DFT results

Hf2ZrNbS8 (Pm) was studied in rVV10, where its average volume per atom equals 22.0 Å³ per atom.
Within hybrid DFT (HSE06), a Vac_Ga (q = 0) center (site 6 of 6) in Ga6AlAs4Sb3 (P1) (28 atoms/cell) is found to have a calculated max. energy gap near E_F of 0.514 eV and a calculated highest occupied to lowest unoccupied eigenvalue gap of 0.000 eV.
Within DFT (r2SCAN), an In_Sn center (site 2 of 2) in Sn3Si5 (I-42m) (substitution level 1/15) is found to have a lattice parameter a of 5.871 Å, a lattice constant c of 11.70 Å, a ⟨d_NN⟩ (dopant site, 4-fold coordination) of 2.606 Å and a change in average atomic volume of -0.025 %.
Within DFT (r2SCAN), the (101) surface of NaReO4 (I41/a) (9.8 Å film) is found to have a surface formation energy of 0.23 J/m2.
A Bi_Se center (site 3 of 7) in Cd5Zn2Se7 (R3m) (substitution level 1/21) was studied in r²SCAN+rVV10, where its calculated max. energy gap near E_F equals 0.264 eV and its calculated highest occupied to lowest unoccupied eigenvalue gap equals 0.264 eV.
The (010) surface of ScInZnSe3 (P21/m) (7.8 Å thick) was studied in DFT (r2SCAN), where its ionisation energy equals 5.07 eV.
Within AM05, a neutral Ta vacancy (5-fold site) in Sc2Ta3C4 (C2/m) (27-atom cell, from the pure elements) (remark: doubtful: it includes the strain energy of another functional's geometry) is found to have an E_f of 5.96 eV.
Within DFT (r2SCAN), a Vac_O (q = 0) center (site 2 of 4) in MgFeCr4O8 (Imm2) (28 atoms/cell) is found to have a density of states within about 0.4 eV of the Fermi energy of 0.144 states/eV per atom, a degree of spin polarisation around E_F of -80.05 %, a total spin magnetic moment of the cell of 8 Bohr magnetons and a highest spin magnetic moment among all atomic sites of 3.558 Bohr magnetons.